Computed values

* Mo(CO)(a) → Mo(a) + CO(a) on the (111) face of molybdenum: RPBE//rev-vdW-DF2 activation energy from the adsorbed reactant 0.17 eV
* the reaction CH3CH2CH2C* → CH3CH2CHC* + H* on Ru(0001): RPBE//rev-vdW-DF2 activation energy from the adsorbed reactant 0.43 eV